HSE06 on r2SCAN geometries predicts that an O atom (bonded to 1 In and 2 Ga; to 1 In, 1 Ga and 1 Zn without the defect; 1.76 Å from the defect) at an O vacancy (charge 0; the missing O was bonded to 2 In, 1 Ga and 1 Zn; nearest metals Ga at 2.0 Å, Zn at 2.5 Å, In at 2.6 Å, In at 2.9 Å and Zn at 3.3 Å) in amorphous InGaZnO4 of low density (4.75 g/cm³) (remark: such values missed their lab check; a learned potential made the glass; the sign means little, as η is near 1) has a ¹⁷O quadrupolar coupling constant C_Q of 5.67 MHz. LAK on r2SCAN geometries predicts that an O atom (bonded to 1 Ga and 3 Zn; 3.55 Å from the defect) at interstitial H (charge +1; as a hydroxyl; nearest metals Zn at 2.5 Å, Zn at 2.6 Å, Zn at 2.6 Å, Zn at 2.9 Å and Zn at 3.0 Å) in amorphous mixed oxide of indium, gallium and zinc in the atomic proportions 1:1:2 (remark: such values missed their lab check; a learned potential made the glass; includes a lasting rearrangement of the glass) has a ¹⁷O quadrupolar coupling constant C_Q of -1.47 MHz. LAK on r2SCAN geometries predicts that an O atom (bonded to 3 Ga and 1 Zn; to 2 Ga and 1 Zn without the defect; 3.50 Å from the defect) at an O vacancy holding two H (charge 0; as two H on metals; the missing O was bonded to 2 Ga and 2 Zn; nearest metals Ga at 1.9 Å, Zn at 2.3 Å, Zn at 2.7 Å, Zn at 3.0 Å and Ga at 3.0 Å) in a-GaZnO (Ga:Zn = 1:1) (remark: such values missed their lab check; a learned potential made the glass) has a ¹⁷O quadrupolar coupling constant C_Q of -3.98 MHz. HSE06 on r2SCAN geometries gives an O atom (bonded to 3 In and 1 Zn at 1.99 to 2.36 Å) in amorphous In-Zn oxide (In:Zn = 1:3) (defect-free, quenched sample 4) (remark: such values missed their lab check; a learned potential made the glass; the sign means little, as η is near 1) a ¹⁷O quadrupolar coupling constant C_Q of -2.08 MHz. HSE06 on r2SCAN geometries predicts that an O atom (bonded to 3 In and 1 Zn; 3.43 Å from the defect) at an O vacancy (charge +2; the missing O was bonded to 2 In and 1 Ga; nearest metals In at 2.0 Å, In at 2.2 Å, Ga at 2.3 Å, In at 3.6 Å and Zn at 3.8 Å) in amorphous mixed oxide of indium, gallium and zinc in the atomic proportions 10:1:1 (remark: such values missed their lab check; a learned potential made the glass; includes a lasting rearrangement of the glass) has a ¹⁷O quadrupolar coupling constant C_Q of 4.72 MHz. r²SCAN gives an O atom (bonded to 3 In; 3.24 Å from the defect) at an O vacancy (charge +2; the missing O was bonded to 2 In and 1 Ga; nearest metals In at 2.3 Å, Ga at 2.4 Å, In at 2.4 Å, In at 2.7 Å and Ga at 3.5 Å) in amorphous mixed oxide of indium, gallium and zinc in the atomic proportions 2:1:1 (remark: such values missed their lab check; a learned potential made the glass; includes a lasting rearrangement of the glass) a ¹⁷O quadrupolar coupling constant C_Q of 3.57 MHz and an electric field gradient asymmetry parameter of 0.14. LAK on r2SCAN geometries predicts that an O atom (bonded to 2 Ga and 1 Zn at 1.83 to 1.93 Å) in amorphous In-Ga-Zn oxide (In:Ga:Zn = 2:2:1) (defect-free, quenched sample 2) (remark: such values missed their lab check; a learned potential made the glass) has a ¹⁷O quadrupolar coupling constant C_Q of 4.86 MHz. LAK on r2SCAN geometries gives an O atom (bonded to 2 Ga and 1 Zn; 3.07 Å from the defect) at an O vacancy holding one H (charge -1; as H on metal; the missing O was bonded to 3 Ga; nearest metals Ga at 1.8 Å, Ga at 2.2 Å, Ga at 2.4 Å, Ga at 2.8 Å and Zn at 3.2 Å) in amorphous mixed oxide of indium, gallium and zinc in the atomic proportions 1:4:1 (remark: such values missed their lab check; a learned potential made the glass; it may ionize in a larger cell; metals trap two of the electrons, and in HSE06 such forms are almost never as stable as charge +1) a ¹⁷O quadrupolar coupling constant C_Q of 4.68 MHz. LAK on r2SCAN geometries gives an O atom (bonded to 2 In, 1 Ga and 1 Zn; 3.61 Å from the defect) at interstitial H (charge +1; as a hydroxyl; nearest metals Zn at 2.4 Å, In at 2.4 Å, In at 2.7 Å, In at 2.8 Å and In at 3.0 Å) in amorphous mixed oxide of indium, gallium and zinc in the atomic proportions 4:2:3 (remark: such values missed their lab check; a learned potential made the glass) a ¹⁷O quadrupolar coupling constant C_Q of 2.39 MHz. LAK on r2SCAN geometries predicts that an O atom (bonded to 3 In; to 3 In and 1 Zn without the defect; 2.67 Å from the defect) at interstitial H (charge -1; as H on metal; nearest metals In at 1.9 Å, In at 2.0 Å, In at 2.7 Å, In at 2.9 Å and In at 3.4 Å) in a-InZnO (In:Zn = 5:1) (remark: such values missed their lab check; a learned potential made the glass; usually not the lowest form at this charge; includes a lasting rearrangement of the glass; the sign means little, as η is near 1) has a ¹⁷O quadrupolar coupling constant C_Q of -3.94 MHz. HSE06 on r2SCAN geometries gives an O atom (bonded to 1 In and 3 Zn; 2.89 Å from the defect) (the higher in coupling of 2 such) at an O vacancy holding one H (charge +1; as H on metal; the missing O was bonded to 1 In and 4 Zn; nearest metals Zn at 1.8 Å, Zn at 2.2 Å, In at 2.2 Å, Zn at 2.6 Å and Zn at 2.7 Å) in a-InZnO (In:Zn = 1:5) (remark: such values missed their lab check; a learned potential made the glass) a ¹⁷O quadrupolar coupling constant C_Q of 1.96 MHz. r²SCAN predicts that an O atom (bonded to 2 In and 2 Zn; 3.16 Å from the defect) at an O vacancy (charge +2; the missing O was bonded to 1 In and 3 Zn; nearest metals Zn at 2.3 Å, Zn at 2.3 Å, Zn at 2.5 Å, In at 2.5 Å and Zn at 3.0 Å) in a-InZnO (In:Zn = 1:1) (remark: such values missed their lab check; a learned potential made the glass) has a ¹⁷O quadrupolar coupling constant C_Q of 3.03 MHz and an electric field gradient asymmetry parameter of 0.22. r²SCAN gives an O atom (bonded to 2 In and 1 Ga at 1.84 to 2.16 Å) in amorphous mixed oxide of indium, gallium and zinc in the atomic proportions 3:1:2 (pristine, quenched model 4) (remark: such values missed their lab check; a learned potential made the glass) a ¹⁷O quadrupolar coupling constant C_Q of 6.13 MHz and an electric field gradient asymmetry parameter of 0.38. HSE06 on r2SCAN geometries gives an O atom (bonded to 2 In and 2 Ga; 3.77 Å from the defect) at interstitial H (charge +1; as a hydroxyl; nearest metals Ga at 2.5 Å, Ga at 2.6 Å, Ga at 2.6 Å, In at 2.8 Å and In at 2.9 Å) in a-InGaO (In:Ga = 2:1) (remark: such values missed their lab check; a learned potential made the glass) a ¹⁷O quadrupolar coupling constant C_Q of -1.92 MHz. r²SCAN gives an O atom (bonded to 4 Ga; 3.27 Å from the defect) at an O vacancy (charge +2; the missing O was bonded to 2 Ga and 1 Zn; nearest metals Ga at 2.0 Å, Zn at 2.4 Å, Ga at 2.9 Å, Ga at 3.0 Å and Ga at 3.1 Å) in a-GaZnO (Ga:Zn = 5:1) (remark: such values missed their lab check; a learned potential made the glass; includes a lasting rearrangement of the glass) a ¹⁷O quadrupolar coupling constant C_Q of 2.93 MHz and an electric field gradient asymmetry parameter of 0.57. LAK on r2SCAN geometries gives an O atom (bonded to 3 Ga at 1.82 to 1.91 Å) in a-InGaO (In:Ga = 1:2) (pristine, quenched model 1) (remark: such values missed their lab check; a learned potential made the glass) a ¹⁷O quadrupolar coupling constant C_Q of 5.35 MHz. r²SCAN predicts that an O atom (bonded to 4 In at 2.08 to 2.53 Å) in amorphous In-Ga-Zn oxide (In:Ga:Zn = 5:1:3) (defect-free, quenched sample 2) (remark: such values missed their lab check; a learned potential made the glass; the sign means little, as η is near 1) has a ¹⁷O quadrupolar coupling constant C_Q of 2.86 MHz and an electric field gradient asymmetry parameter of 0.93. HSE06 on r2SCAN geometries gives an O atom (bonded to 2 In and 1 Ga; 2.53 Å from the defect) at an O vacancy (charge 0; the missing O was bonded to 2 In and 1 Ga; nearest metals Ga at 1.5 Å, In at 1.7 Å, In at 2.7 Å, Ga at 3.1 Å and Ga at 3.2 Å) in a-InGaO (In:Ga = 1:1) (remark: such values missed their lab check; a learned potential made the glass) a ¹⁷O quadrupolar coupling constant C_Q of 6.08 MHz. r²SCAN predicts that an O atom (bonded to 3 Ga; 3.18 Å from the defect) at an O vacancy (charge 0; the missing O was bonded to 3 Ga; nearest metals Ga at 1.5 Å, Ga at 1.6 Å, Ga at 2.2 Å, Ga at 3.5 Å and Ga at 3.9 Å) in a-InGaO (In:Ga = 1:5) (remark: such values missed their lab check; a learned potential made the glass) has a ¹⁷O quadrupolar coupling constant C_Q of -4.43 MHz and an electric field gradient asymmetry parameter of 0.40. r2SCAN with semicore states predicts that an O atom (bonded to 1 Ga and 3 Zn at 1.86 to 2.47 Å) in amorphous In-Ga-Zn oxide (In:Ga:Zn = 1:3:6) (defect-free, quenched sample 4) (remark: such values missed their lab check; a learned potential made the glass) has a ¹⁷O quadrupolar coupling constant C_Q of 2.88 MHz. r2SCAN with semicore states gives an O atom (bonded to 4 Zn at 1.95 to 2.11 Å) in amorphous In-Zn oxide (In:Zn = 1:2) (defect-free, quenched sample 1) (remark: such values missed their lab check; a learned potential made the glass) a ¹⁷O quadrupolar coupling constant C_Q of 3.10 MHz. r²SCAN gives an O atom (bonded to 3 In at 2.04 to 2.12 Å) in a-InGaO (In:Ga = 3:1) (pristine, quenched model 3) (remark: such values missed their lab check; a learned potential made the glass) a ¹⁷O quadrupolar coupling constant C_Q of 4.20 MHz and an electric field gradient asymmetry parameter of 0.46. LAK on r2SCAN geometries gives an O atom (bonded to 2 In and 2 Zn at 1.99 to 2.23 Å) in amorphous In-Zn oxide (In:Zn = 2:1) (defect-free, quenched sample 2) (remark: such values missed their lab check; a learned potential made the glass) a ¹⁷O quadrupolar coupling constant C_Q of 1.91 MHz. HSE06 on r2SCAN geometries gives an O atom (neighbours Zn at 1.97 Å (which has 3 O), Ga at 1.97 Å (5 O), Zn at 2.03 Å (4 O), In at 2.19 Å (6 O); 2.66 Å from the defect) at an O vacancy holding one H (charge -1; as H on metal; the missing O was bonded to 1 Ga and 2 Zn; nearest metals Zn at 1.6 Å, Zn at 1.7 Å, Zn at 2.1 Å, Zn at 2.2 Å and Zn at 3.3 Å) in amorphous mixed oxide of indium, gallium and zinc in the atomic proportions 1:1:4 (remark: such values missed their lab check; a learned potential made the glass; it may ionize in a larger cell; metals trap two of the electrons, and in HSE06 such forms are almost never as stable as charge +1; includes a lasting rearrangement of the glass) a ¹⁷O quadrupolar coupling constant C_Q of -2.55 MHz and an electric field gradient asymmetry parameter of 0.26.